BH2OC(CF3)(CHC(CF3)(O)) adsorbed on Ir(111)
functional: rev-vdW-DF2
remark: a bond is so stretched that an adsorbate may be little more than its pieces; some starts fell apart, so it may be short-lived
longest intra-adsorbate O-C bond length: 1.49 angstrom
length of the longest C-C bond within the adsorbed species: 1.54 angstrom
longest intra-adsorbate C-F bond length: 1.36 angstrom

monoclinic hafnia (space group P21/c), Ir_Hf, net magnetization 1 μB (q = 0), 0 μB (q = -1)
functional: DD-r2SCAN
remark: the host also self-traps holes; such barriers missed their lab check, and real ones can be far lower
Marcus activation energy for hole capture by the defect in charge state -1: 1.31 eV

diamond cubic Si (space group Fd-3m), Fe on Si's site, charge +1, spin 3/2, about Cs symmetry, nucleus: Si with 3 Si at 2.32 to 2.37 Å and 1 Fe at 2.39 Å, 2.39 Å from the atom with the most spin, mean of 2 alike
functional: DD-PBE0 on HSE06 geometries
remark: not fully relaxed; may be spin-contaminated; not a gapped ground state in this method; sensitive to the k-mesh; rough, as it's sensitive to the k-mesh; the isotropic part lacks core polarization
A_iso(²⁹Si): 23.4 MHz
axial spin-dipolar term b of the ²⁹Si A-tensor (A∥ = a_iso + 2b): 3.97 MHz

OH-terminated amorphous Al2O3 (7.2 OH nm⁻²), reaction O-H* + HfCl4 → O-HfCl3* + HCl at a full inhibitor layer of (dimethylamino)trimethylsilane (bound by SiMe3(NMe2) + H* → SiC3H9* + C2H7N; 2.7 per nm²), less one molecule per cell,, surface cell area 1.11 nm², p = 10 Pa
functional: transition-state theory on ωB97M-V//r2SCAN+rVV10
remark: not checked against measurements; one patch of a glass that a learned potential made; the slab has a lower form; with estimated vibrations
log10 of the net turnover frequency in s⁻¹ at 150 °C, neglecting competing reactions: 2.3
log10 of the net turnover frequency in s⁻¹ at 250 °C, neglecting competing reactions: 3.9
log10 of the net turnover frequency in s⁻¹ at 350 °C, neglecting competing reactions: 4.1

MgCl2(10-14), reaction Mg(N2H4)2* + 2 Cl* → Mg vacancy + MgCl2(N2H4)2(g) at a top Mg atom (originally bonded to 5 Cl), A = 1.56 nm² per surface cell
functional: ωB97M-V//r2SCAN+rVV10
remark: not checked against measurements
desorption energy of the volatile etch product: 3.48 eV

the gas-phase ion-pair formation e⁻ + NtBu → (CH3)2CN⁺ (rearranged) + CH3⁻ + e⁻, parent molecule: tert-butylnitrene
functional: ωB97M-V//ωB97X-D3(BJ)
remark: not checked against measurements
minimum energy thermochemically required for the reaction at 0 K: 6.91 eV

single Cu adatom on Ru(0001) with 0.25 ML Au substituted into the top layer
functional: r2SCAN+rVV10
remark: the slab's magnetism may be an artefact; the added element's arrangement is assumed
d_min(adatom–Ru) at the lowest-energy adsorption site: 2.50 angstrom
height h at the preferred adsorption site, above the top atom of the clean surface: 1.63 angstrom
atoms-in-molecules (AIM) charge at the lowest-energy site: 0.12 e
adatom local spin magnetic moment, magnitude, by Hirshfeld analysis at the energetically most favorable site: 0.00 μB

F_O in amorphous In-Ga oxide (In:Ga = 1:2), where the removed O had bonds to Ga (1.85 and 2.21 Å) and In (2.12 and 2.19 Å)
functional: r²SCAN
remark: a learned potential made the glass; not checked against measurements; one site in one model; the ion has left its site, so it's more like an interstitial near a neutral vacancy
(+/-) transition level below the conduction band: -0.78 eV

gaseous Mo(SiCl(OSiH3)2)Cl4
functional: ωB97X-D3(BJ)
total dipole moment: 2.67 D

low-cristobalite SiO2 (101) facet terminated by single silanols at 4.9/nm², C atom (bonded to H, 2 C and Mg; one of 8 alike) of intact adsorbed Mg(EtCp)2, surface coverage 0.61 nm⁻²
functional: HSE06 ΔSCF on r2SCAN+rVV10 geometries
remark: its lab check passed, but had no case like this
EB(C 1s) (adsorbate-free surface E_vac = 0, calibrated to one experimental line): 288.73 eV

the reaction (CH3)2NNH2* → CH3N(CH2)NH2* + H* on Mo(110)
functional: harmonic transition-state theory on optB88-vdW//rev-vdW-DF2
remark: the same calculation in rev-vdW-DF2 missed its lab check on barriers
log10 of the rate constant of the forward reaction in s⁻¹ at 200 °C: 7.9
log10 of the rate constant of the forward reaction in s⁻¹ at 300 °C: 8.7
log10 of the rate constant of the forward reaction in s⁻¹ at 400 °C: 9.3
base-10 logarithm of the per-site reverse rate constant in s⁻¹ at 300 °C and unit coverages: 1.6
log₁₀ of the surface reaction probability per collision from the gas phase at 300 °C: 0.0

the gas-phase reaction Ru(C2H5)Cp(CO)2 + Si(NH2)4 → Ru(NH2)Cp(CO)2 + Si(NH2)3(CH2CH3), second reactant: a molecular model of an amino group; surface modeled: silicon nitride
functional: transition-state theory with Eckart tunneling on ωB97M-V//ωB97X-D3(BJ)
remark: not checked against measurements; another of the model's groups binds in the highest saddle, which may lie too low; part of the path wasn't followed, so the barrier may be higher
log10 of the reaction efficiency k/k_coll at 100 °C in the high-pressure limit: -38.5
log10 of the reaction efficiency k/k_coll at 200 °C in the high-pressure limit: -32.0
log10 of the reaction efficiency k/k_coll at 300 °C in the high-pressure limit: -27.8
log10 of the reaction efficiency k/k_coll at 400 °C in the high-pressure limit: -24.8